Compound	Symmetry	Theory	Density [g/cm³]	Energy above competing phases [meV/atom]	Cohesive energy [eV/atom]	States at Fermi level [per eV per atom]
ZnAl	R-3m	r²SCAN	5.03	26	2.51	0.29